First-principles data

| Formula | Space group | Case | Functional | Remark | Result |
|---|---|---|---|---|---|
| Mg₃O₄Zn | C2/m | -0.75% equibiaxial strain in (100) | DFT-PBEsol | without LO-TO splitting | top zone-centre optical mode 557 1/cm |
| Nb₂ReZn | P4/mmm | - | HSEsol | - | bulk elastic modulus 211 GPa |
| cobalt monosilicide | Pnma | - | DFT-HSE06 | - | volume 11.1 Å³ per atom |
| AsGe₂P | I4₁md | - | HISS | - | calculated band gap 0.00 eV |
| Al₃Ba₂Sn | Pmm2 | - | PBEsol+D3(BJ) | - | volume 29.7 Å³ per atom |
| Ag₂MgSnTe₄ | P4̄2m | - | DFT-r2SCAN | - | calculated band gap 0.00 eV |
| CoRh3Sn8 | P422 | - | optB86b-vdW | - | DOS near E_F (about ±0.4 eV) 0.455 states/eV per atom |
| SrCa2N2 | P-3m1 | - | SevenNet-0 (machine-learned potential) | - | frequency of the lowest Γ-point optical mode (negative values denote imaginary frequencies) 105.0 1/cm |
| CuAgZnIn | F-43m | - | r2SCAN+SOC | doubtful | ⟨v_F⟩ 15.61 10⁵ m/s |
| Si₄Ta₃Te₄Zr | I4mm | +2.4% equibiaxial strain in (001) | r2SCAN+D3(BJ)-ATM+SOC | - | volume 22.1 Å³ per atom |
| Ga₂SbTe₄ | I4/m | - | PET-OMAD-S (machine-learned potential) | - | volume 29.8 Å³ per atom |
| CdCuGaTe₃ | Cm | - | DFT-PBEsol | - | bulk elastic modulus 50 GPa |
| Ga₂Mg₆Pt | P6̄2m | - | PET-OMat-S (machine-learned potential) | - | bulk elastic modulus 54 GPa |
| Ba₂O₆RhTa | Fm3̄m | - | PET-MAD-S 1.6 (machine-learned potential) | - | bulk elastic modulus 167 GPa |
| BrCl₅InLi₂Rb | P1 | - | DFT-r2SCAN | - | enthalpy of formation -1.83 eV atom⁻¹ |
| AgMnO2 | C2/m | +1% biaxial strain in the (100) plane | DFT (LDA) | not the ground state | net magnetic moment μ 0.98 μB per atom |
| CHf₈N | Fm3̄m | - | DFT-PBEsol | - | enthalpy of formation -0.52 eV atom⁻¹ |
| Al₂CHf₄N | P3̄m1 | - | DFT-PBEsol | - | enthalpy of formation -0.95 eV atom⁻¹ |
| BaBe2Sb2 | I4/mmm | - | mBEEF | - | DOS near E_F (about ±0.2 eV) 0.041 states/eV per atom |
| AuBr₄Tl | C2/m | - | SCAN | doubtful: it includes the strain energy of another functional's geometry | enthalpy of formation -0.62 eV atom⁻¹ |
| RuW₂ | Cmmm | - | DFT-r2SCAN | - | DOS near E_F (about ±0.2 eV) 0.767 states/eV per atom; direction-averaged Drude plasma frequency 4.381 eV; direction-averaged resistivity scaling figure of merit (ρ_0λ) 11.21 10⁻¹⁶ Ω m² |
| LuHCl | R-3m | - | r2SCAN+D3(BJ) | - | DOS near E_F (about ±0.2 eV) 0.137 states/eV per atom |
| GeO₈Si₂Ti | Immm | -0.8% equibiaxial strain in (001) | DFT (LDA) | - | calculated band gap 1.52 eV |
| BiTiZn | I4/mmm | - | AM05 | - | enthalpy of formation -0.20 eV atom⁻¹ |